We ran DFT-PBEsol on an isolated Rh adatom on Rh(111) carrying one N atom per four surface atoms (remark: the added element's arrangement is assumed) and found that its shortest adatom–N bond length at the global-minimum site is 1.86 Å, its adatom height at the lowest-energy site, relative to the outermost atom of the clean surface is 1.03 Å, its q_Bader at the most stable adsorption site is 0.52 e and its adatom spin moment magnitude (Hirshfeld) at the preferred adsorption site is 0.00 μ_B. We ran harmonic transition-state theory on r2SCAN+rVV10//rev-vdW-DF2 on the reaction PtO(MeCp)* → PtO* + (MeCp)* on Pt(111) (remark: the same calculation in rev-vdW-DF2 missed its lab check on barriers; may include the slab's own magnetism; the barrier may be far too high, as the path may not begin at the reactant's lowest pose) and found that its log10 of the site-normalized backward rate constant in s⁻¹ at unit coverages, 300 °C is 5.1. When the lithium–sulfur complex (Liᵢ–S_O) in monoclinic hafnium oxide (P2₁/c) (charge +1, on the O site with 3 Hf at 2.04 to 2.14 Å, atom: Li with 4 O at 1.82 to 2.14 Å, 3 Hf at 2.49 to 2.83 Å and 1 S at 2.68 Å, part of the defect) is calculated with DFT (r2SCAN), the QTAIM atomic charge of Li in the ground state is 0.83 e. We ran r2SCAN+rVV10 on Sn-doped monoclinic ZrO₂ (P21/c) with 6.25% of cation sites substituted (polar-phase (001) in-plane lattice, ε∥ = 0%, this phase in its lowest-energy epitaxial orientation, single quasirandom Zr₃₀Sn₂O₆₄ supercell) and found that its mean Z* of Sn is 4.61 e, its mean Z* of Zr is 5.29 e and its mean Z* of O is -2.62 e. We ran rev-vdW-DF2 on an ordered monolayer of the amine C18H39N (R-NH2 → RNH2*, R = octadecyl) on adsorbate-free Ti(0001) surface (areal density 4.49 nm⁻², 1-molecule supercell) (remark: this kind of calculation missed its lab check; r2SCAN+rVV10's magnetism here may be an artefact; such tilts were far too large; without spin, though the layer may be magnetic) and found that its polar angle of the tail axis measured from the substrate normal is 40 deg. When the reaction N2H4* → NH2NH* + H* on Mo(321) precovered with 12.6 NH per nm² (1.11 nm² cell) is calculated with rev-vdW-DF2 (remark: not checked against measurements), the surface reaction energy ΔE, each adsorbate in its own cell is -1.17 eV. We ran hybrid DFT (HSE06) on an aluminum atom occupying a germanium lattice site (Al_Ge) in α-quartz germanium dioxide (net magnetization 1 μB (q = 0), 0 μB (q = -1)) (remark: such barriers missed their lab check, and real ones can be far lower) and found that its classical barrier for electron capture at charge state 0 (configuration-coordinate diagram) is 1.23 eV and its Marcus-theory energy barrier to electron capture, initial charge 0 is 2.19 eV. We ran optB88-vdW//rev-vdW-DF2 on the reaction Ir(cod)Cp(g) + 67/2 H2O2(g) → Ir(s) + 12 CO2(g) + CO(g) + 42 H2O(g) (cod: 1,5-cyclooctadiene) (remark: this method missed its lab check, putting depositions too far uphill) and found that its reaction energy (electronic) is -102.98 eV, its ΔrG at 200 °C, pi = 1 bar for every gas is -117.32 eV, its ΔrG at 300 °C, pi = 1 bar for every gas is -120.15 eV and its ΔrG at 400 °C, pi = 1 bar for every gas is -122.90 eV. We ran r2SCAN+rVV10 on a lone Ga ad-atom on Au(111) and found that its energy change on exchange with a surface atom is 0.256 eV. We ran PBE0-D3(BJ)/SMD//B3LYP-D4 on the cleavage of the Si–N bond by aqueous HF₂⁻ in the Si(NH₂)₃-NHBH₂ cluster model of SiBN (microsolvated by 3 extra waters, 1 mol/L etchant, associative route) (remark: this method missed its lab check) and found that its ΔG‡(TS1) vs. separated reactants (Si–F formation + H transfer, 25 °C) is 54.2 kJ mol⁻¹, its ΔG of the adduct intermediate with respect to the separate reactants at 25 °C is 46.7 kJ mol⁻¹ and its ΔG‡ of the second TS (Si–N scission with H transfer, 25 °C) measured from the separated reactants is 57.0 kJ mol⁻¹. When W substituting for Ni at the Σ5 (210)[001] symmetric tilt grain boundary in NiAl with the CsCl structure (most open Ni substitutional site, solute coverage 1/0.73 nm⁻²) is calculated with DFT (r2SCAN) (remark: not checked against measurements), the energy change on moving the solute from a substitutional site in bulk NiAl to the segregation site is -0.12 eV. We ran r2SCAN + T-matrix and Boltzmann transport on a carbon atom occupying an aluminum lattice site (C_Al) in zinc-blende aluminum antimonide (q = -1, n_def = 1 × 10²⁰ cm⁻³, no scattering by free carriers) (remark: this method missed its lab check on dopants that give free carriers) and found that its mode-averaged phonon scattering rate at 0.5 THz due solely to defect-induced mass disorder is 0.0010 ns⁻¹, its mode-averaged phonon scattering rate at 1 THz due solely to defect-induced mass disorder is 0.019 ns⁻¹, its mode-averaged phonon scattering rate at 1.5 THz due solely to defect-induced mass disorder is 0.18 ns⁻¹, its mode-averaged phonon scattering rate at 2 THz due solely to defect-induced mass disorder is 0.98 ns⁻¹ and its mode-averaged phonon scattering rate at 3 THz due solely to defect-induced mass disorder is 1.6 ns⁻¹. We ran PBEsol at r2SCAN's lattice on Hf on Al's site next to interstitial H in wurtzite AlN (P63mc) (charge 0, Cs symmetry, local vibrational mode: the highest of 3, mainly a stretch of Hf-H) and found that its vibrational frequency in the harmonic approximation is 1816 1/cm. When adsorbed Al(CH₃)₂ on RhAl(110) (mixed Al/Rh termination, Al precoverage 15.8 nm⁻²) (periodic surface cell of 1.01 square nanometres) is calculated with rev-vdW-DF2, the sum of net atomic Bader charges over the adsorbate is -0.28 e, the adsorption-induced work function change is -0.37 eV and the highest unscaled harmonic adsorbate frequency ω_max is 3010 1/cm. We ran DFT (r2SCAN) on the hydrogen–hydrogen complex (Hᵢ–Hᵢ) in wurtzite beryllium oxide (P6₃mc) (charge 0, C3v symmetry, local vibrational mode: the highest of 3, mainly a stretch of H-H) and found that its vibrational frequency in the harmonic approximation is 4849 1/cm and its harmonic frequency with both H atoms of the defect replaced by D is 3431 1/cm. We ran PBE0-D3(BJ) on r2SCAN+rVV10 geometries on the reaction Al-O + HCl → Al-Cl + H-O of one molecule with one Al-O bond in non-crystalline Al₃O₃N (one bond picked for low TS energy, r = 1.95 Å, attacked Al coordination: 4 O + 1 N, leaving O coordination: 3 Al (109°, 138° to the bond)) (remark: the same calculation in r2SCAN+rVV10 missed its lab check on reaction energies; a learned potential made the glass; other bonds change too; the search is unsure in glasses with a metal; the molecule falls apart with no barrier) and found that its energy of the product minus that of the free molecule plus the empty glass is 0.43 eV. When the aqueous oxidation of the Si-Si bond of SiH-Si under the dimer of a nine-atom cage cut from Si(100) and capped with H (a cluster model of silicon) by peracetic acid (3 extra explicit H2O, [etchant] = 1 M, multistep oxidation pathway) is calculated with LC-ωPBE-D3(BJ)/SMD//B3LYP-D4 (remark: this method missed its lab check; no saddle was found, so a constrained structure stands in for it), the ΔG of TS1 for Si-O bond formation at 25 °C with respect to the separate reactants is 94.1 kJ mol⁻¹. We ran rev-vdW-DF2 on an ordered monolayer of the carboxylic acid C19H38O2 (R-COOH → RCOO* + H*, R = octadecyl, H* on a surface anion) on bare monoclinic ZrO2(001) (2.48 molecules per nm², 2 per cell) (remark: this kind of calculation missed its lab check; such tilts were far too large; includes a rearrangement of the surface) and found that its average angle between the molecular tails and the surface normal is 64 deg. We ran transition-state theory on r2SCAN+rVV10 with PBEsol's prefactor on a single Mn adatom at a triangular-microfacet step edge (B step) on the (0001) face of Hf (remark: this method missed its lab check on barriers; functionals disagree on its spin; the slab's magnetism may be an artefact; the prefactor is assumed, and may be tenfold off) and found that its exchange rate per path for step descent at 25 °C is 34 s⁻¹, its exchange rate per path for step descent at 100 °C is 4800 s⁻¹, its exchange rate per path for step descent at 250 °C is 1.4e+06 s⁻¹ and its exchange rate per path for step descent at 400 °C is 3.1e+07 s⁻¹. When the Si-N cleavage reaction in the SiN_x wet etch by aqueous HF (model cluster Si(OH)₃-NHSiH₃) (etchant 1 mol dm⁻³, 1 additional explicit solvent water, associative mechanism) is calculated with r2SCAN-D4/SMD//B3LYP-D4 (remark: this method missed its lab check; the change with temperature is unreliable; ωB97M-V's Si-N barriers are far below those from measured etch rates), the log10 of the per-bond transition state theory rate in s⁻¹ at 80 °C in 1 M etchant is 3.3. When an O atom (bonded to 1 Hf at 1.93 Å and 1 Zr at 1.99 Å with an angle of 102°; 2.4 Å from the defect's centre; 0.2 Å into the amorphous SiO2 from the SiO2/Hf0.5Zr0.5O2 interface nearest the channel's lower face) at interstitial H (charge -1; 2.2 Å into the amorphous SiO2 from the SiO2/Hf0.5Zr0.5O2 interface nearest the channel's lower face) in a stack of Hf₀.₅Zr₀.₅O₂/SiO₂/Si(001) is calculated with HSE06 ΔSCF (remark: atoms' shifts narrowly missed their lab check; one small model of the interface), the ΔBE (O 1s, same atom, with defect minus without) is -2.18 eV. We ran LC-ωPBE-D3(BJ)/SMD//B3LYP-D4 on the aqueous oxidation of the Ga-P bond of Ga(OH)2(H2O)-PH2 (a cluster model of GaP) by H2O2 (1 further explicit water, etchant at 1 mol/L, multistep oxidation) (remark: this method missed its lab check; includes the metal's uptake of water; the metal may hold too few waters) and found that its Gibbs free energy of the product complex relative to the separated reactants at 25 °C is -355.8 kJ mol⁻¹. We ran r2SCAN+rVV10//rev-vdW-DF2 on the reaction H2* → 2 H* on Ni-terminated δ-Ni2Si(100) (axes b < a < c) precovered with 2.9 PF3 per nm² (periodic surface cell of 1.05 square nanometres) (remark: the same calculation in rev-vdW-DF2 missed its lab check on clean surfaces' barriers) and found that its Ea from the adsorbed reactant is 0.39 eV, its reverse reaction barrier with respect to separately adsorbed products is 0.39 eV, its apparent activation barrier, referenced to the gas-phase reactant is -0.39 eV and its transition-state energy relative to that on the clean surface, both referenced to the gas phase is -0.08 eV. We ran DFT (r2SCAN) on the hydrogen–boron complex (Hᵢ–B_In) in ZB indium phosphide (charge +1, C3v symmetry, local vibrational mode: the 4th highest of 10) and found that its vibrational frequency in the harmonic approximation is 401 1/cm and its ω_harm (defect B: ¹¹B → ¹⁰B) is 417 1/cm. We ran ωB97M-V//ωB97X-D3(BJ) on gas-phase ligand exchange between RhCl₃ and In(CH₃)₃ to form Rh(CH₃)Cl₂ and In(CH₃)₂Cl (remark: not checked against measurements; a ground state's spin is unsure) and found that its ΔH of reaction at 298 K is -152.6 kJ mol⁻¹, its Gibbs free energy change for the reaction at 100 °C and 1 bar is -154.3 kJ mol⁻¹, its Gibbs free energy change for the reaction at 200 °C and 1 bar is -155.0 kJ mol⁻¹, its Gibbs free energy change for the reaction at 300 °C and 1 bar is -155.7 kJ mol⁻¹ and its Gibbs free energy change for the reaction at 400 °C and 1 bar is -156.5 kJ mol⁻¹. When the gallium–fluorine complex (Ga_Al–F_O) in α-alumina (q = 0, S = 1/2, approximately C1 symmetry) is calculated with r2SCAN on HSE06 geometries (remark: this charge is never the stable one), the combined contribution of all aluminum atoms to the net spin magnetisation is 0.02 electrons, the combined contribution of all fluorine atoms to the net spin magnetisation is 0.11 electrons, the combined contribution of all gallium atoms to the net spin magnetisation is 0.48 electrons and the combined contribution of all oxygen atoms to the net spin magnetisation is 0.39 electrons. When the V_N–F complex in MoN (molybdenum mononitride) (Pnma) (F adjacent to 6 Mo and 2 N) is calculated with r2SCAN+rVV10 on rescaled r2SCAN geometries (remark: not checked against measurements), the Eb of interstitial F to the vacancy (no ZPE, Eb > 0 for attraction) is 3.79 eV and the F–vacancy binding energy (relative to interstitial F, positive for attraction, with r2SCAN ZPE correction) is 3.82 eV. When a Zn atom (bonded to 4 O; 3.43 Å from the defect) at an O vacancy holding one H (charge +1; as H on metal; the missing O was bonded to 1 In and 3 Zn; nearest metals Zn at 2.0 Å, Zn at 2.2 Å, In at 2.6 Å, Zn at 2.7 Å and Zn at 3.2 Å) in amorphous In-Zn oxide (In:Zn = 1:5) is calculated with DFT (r2SCAN) (remark: not checked against measurements; a learned potential made the glass; without the cell's charged background, about 0.2 eV higher per unit of positive charge; with the core hole its sign may differ), the initial-state ΔBE(Zn 1s) vs. the Zn mean in the defect-free film is -0.17 eV and the initial-state Zn 1s core-level shift (CLS) from the same atom's binding energy in the pristine structure is 0.00 eV. When a Ga atom (neighbours O at 1.79, 1.84, 1.87 and 1.89 Å; nearest metal Zn at 2.80 Å; 6.04 Å from the defect) at an O vacancy holding one H (charge 0; as H on metal; the missing O was bonded to 1 Ga and 3 Zn; nearest metals Zn at 1.7 Å, Zn at 2.0 Å, Ga at 2.2 Å, Zn at 2.7 Å and Zn at 3.0 Å) in a-GaZnO (Ga:Zn = 1:1) is calculated with LAK on r2SCAN geometries (remark: a learned potential made the glass; it may ionize in a larger cell; this form is never the stable one in HSE06), the integrated s spin density within the atom's PAW sphere is 0.004 electrons, the l = 1 projected spin population in the atom's PAW augmentation sphere is 0.002 electrons and the nd↑ − nd↓ in the atom's PAW sphere is 0.000 electrons. When a palladium atom occupying a titanium lattice site (Pd_Ti) in TiTaN₂ (I4₁/amd) (alloy with an ordered atomic arrangement) is calculated with DFT (r2SCAN) (remark: not checked against measurements), the solution energy of Pd relative to bulk Pd and bulk Ti is 4.70 eV. We ran HSE06 on r2SCAN+rVV10 geometries on polar o-ZrO₂ co-doped with cation-site Sc (6.25%) and anion-site H (3.12%) (zero external stress, single Zr₃₀Sc₂O₆₂H₂ SQS cell, lowest-lying free (unconstrained) switching path found, 32-f.u. cell) (remark: not checked against measurements; its saddle is one of uniform reversal) and found that its ferroelectric switching barrier is 39.4 meV per formula unit. We ran r2SCAN+rVV10//rev-vdW-DF2 on the reaction cyclo[CCHCHCHCH]* → cyclo[CCCHCHCH]* + H* on Si/Ti-terminated Ti5Si3(0001) (remark: the same calculation in rev-vdW-DF2 missed its lab check; run without spin, with rev-vdW-DF2's change with spin added; the program warned about an electronic state) and found that its Ea from the adsorbed reactant is 0.31 eV.